Simulation summary

* Cd2SeTe in I-42d, no. 122: DFT-PBEsol ΔEf -0.47 eV atom⁻¹
* HfSeH2 in Pmn21, no. 31, uniaxial strain ∥ [100]: -1%: DFT-r2SCAN strain energy 0.837 meV per atom, applied uniaxial stress (σ > 0 for tension) -2.256 GPa